At the HSE06 on r2SCAN geometries level, an O atom (bonded to 2 Ga and 1 Zn; 3.13 Å from the defect) at interstitial H (charge -1; as a hydroxyl; nearest metals Ga at 2.4 Å, Zn at 2.5 Å, Zn at 3.1 Å, Ga at 3.1 Å and Zn at 3.2 Å) in amorphous GaZnO_x (Ga/Zn = 2/1) (remark: such values missed their lab check; a learned potential made the glass; it may ionize in a larger cell; metals trap two of the electrons) shows a quadrupole coupling C_Q of ¹⁷O of 3.76 MHz. According to DFT-r2SCAN, an O atom (bonded to 2 Ga and 1 Zn; 3.98 Å from the defect) at interstitial H (charge -1; as a hydroxyl; nearest metals Zn at 2.3 Å, Ga at 2.3 Å, In at 2.5 Å, Ga at 2.8 Å and Ga at 3.0 Å) in amorphous In-Ga-Zn oxide (In:Ga:Zn = 1:4:1) (remark: such values missed their lab check; a learned potential made the glass; metals trap two of the electrons, and in HSE06 such forms are almost never as stable as charge +1) has a quadrupole coupling C_Q of ¹⁷O of 4.23 MHz and a field-gradient asymmetry η of 0.28. According to LAK on r2SCAN geometries, an O atom (bonded to 2 Ga and 2 Zn; 3.26 Å from the defect) at interstitial H (charge -1; as a hydroxyl; nearest metals Ga at 2.4 Å, Ga at 2.6 Å, Zn at 2.6 Å, Zn at 2.8 Å and Zn at 3.0 Å) in amorphous Ga-Zn oxide (Ga:Zn = 1:2) (remark: such values missed their lab check; a learned potential made the glass; metals trap two of the electrons, and in HSE06 such forms are almost never as stable as charge +1; the sign means little, as η is near 1) has a quadrupole coupling C_Q of ¹⁷O of -1.34 MHz. At the HSE06 on r2SCAN geometries level, an O atom (bonded to 1 In, 2 Ga and 1 Zn; 2.51 Å from the defect) at an O vacancy with one H 3.5 Å away (charge -1; as H on metal; the missing O was bonded to 1 In and 2 Ga; the metals nearest to the vacant site are In at 1.5 Å, Ga at 1.7 Å, In at 2.6 Å, Ga at 2.9 Å and Ga at 3.2 Å) in amorphous In-Ga-Zn-O (In:Ga:Zn = 1:2:1) (remark: such values missed their lab check; a learned potential made the glass; metals trap two of the electrons, and in HSE06 such forms are almost never as stable as charge +1) shows a quadrupole coupling C_Q of ¹⁷O of 1.59 MHz. At the LAK on r2SCAN geometries level, an O atom (bonded to 2 In and 2 Ga; 2.61 Å from the defect) at an O vacancy (charge 0; the missing O was bonded to 2 In, 1 Ga and 1 Zn; nearest metals In at 1.7 Å, Ga at 1.8 Å, Zn at 2.2 Å, In at 2.4 Å and In at 3.4 Å) in amorphous In-Ga-Zn-O (In:Ga:Zn = 3:2:1) (remark: such values missed their lab check; a learned potential made the glass) shows a quadrupole coupling C_Q of ¹⁷O of -1.92 MHz. At the HSE06 on r2SCAN geometries level, an O atom (bonded to 4 In; 2.75 Å from the defect) at interstitial H (charge -1; as a hydroxyl; nearest metals Zn at 2.2 Å, In at 2.3 Å, In at 2.6 Å, In at 2.8 Å and In at 3.4 Å) in amorphous InZnO_x (In/Zn = 5/1) (remark: such values missed their lab check; a learned potential made the glass; it may ionize in a larger cell; metals trap two of the electrons, and in HSE06 such forms are almost never as stable as charge +1) shows a quadrupole coupling C_Q of ¹⁷O of -2.24 MHz. According to DFT-r2SCAN, an O atom (bonded to 4 Ga at 1.83 to 2.31 Å) in Ga2O3 (amorphous) (quenched structure 5, no defects) (remark: such values missed their lab check; a learned potential made the glass) has a quadrupole coupling C_Q of ¹⁷O of -3.29 MHz and a field-gradient asymmetry η of 0.84. According to HSE06 on r2SCAN geometries, an O atom (bonded to 1 In and 2 Zn; to 1 In and 3 Zn without the defect; 3.01 Å from the defect) at an O vacancy holding one H (charge +1; as H on metal; the missing O was bonded to 1 In and 3 Zn; nearest metals In at 1.8 Å, Zn at 2.1 Å, Zn at 2.2 Å, Zn at 2.2 Å and In at 3.3 Å) in amorphous InZnO_x (In/Zn = 1/3) (remark: such values missed their lab check; a learned potential made the glass) has a quadrupole coupling C_Q of ¹⁷O of 4.55 MHz.